r2SCAN meta-GGA run on ilmenite-type MnGeO3, at 15 GPa finished: ΔV/V_0 = -6.708 %
DFT (PBEsol) run on ScNbO4 (P-4m2, No. 115), at 3 GPa finished: ΔV/V_0 = -1.581 %
r2SCAN meta-GGA run on VTa2NbN4 (P3m1), at 6 GPa finished: ΔV/V_0 = -2.316 %
rev-vdW-DF2 run on GeSn2C3 (P3m1, No. 156), at 4 GPa finished: ΔV/V_0 = -4.805 %
DFT (PBEsol) run on InGaAl2N4 (I-4), at 5 GPa finished: ΔV/V_0 = -2.599 %
DFT (PBE) run on NaAg2SbS4 (I-42m, No. 121), at 4 GPa finished: ΔV/V_0 = -8.938 %
PBE+D3(BJ) run on ordered W0.5Mo0.5Se1.5Te0.5 (P3m1, No. 156), at 4.5 GPa finished: ΔV/V_0 = -6.545 %
DFT (PBE) run on Ti2V3MoN6 (P3m1, No. 156), at 5 GPa finished: ΔV/V_0 = -1.571 %
r2SCAN meta-GGA run on ordered Sn0.25Si0.75 (P3m1, No. 156), at 1.5 GPa finished: ΔV/V_0 = -1.920 %
DFT (PBE) run on YVO2Se2 (P-4m2), at 6 GPa finished: ΔV/V_0 = -12.20 %
DFT (PBE) run on ordered InGa0.5Al0.5S3 (P-6m2, No. 187), at 1 GPa finished: ΔV/V_0 = -1.297 %
DFT-LDA run on SrAs2O6 (P-31m), at 4 GPa finished: ΔV/V_0 = -3.014 %
DFT (PBEsol) run on SrBiSbO6 (P312, No. 149), at 20 GPa finished: ΔV/V_0 = -16.00 %
r2SCAN meta-GGA run on HfMoCN (P-6, No. 174), at 8 GPa finished: ΔV/V_0 = -2.813 %
r²SCAN+D3(BJ) run on ordered In0.5Ga0.5S0.25Se0.75 (P3m1, No. 156), at 2 GPa finished: ΔV/V_0 = -5.558 %
DFT (PBE) run on ordered CsGeCl1.5Br1.5 (P-4m2, No. 115), at 2 GPa finished: ΔV/V_0 = -6.617 %